PET-OMAD-S+D3(BJ) (machine-learned potential) run on Cu2S2Se2SnZn (space group P1) finished: incompressibility = 77 GPa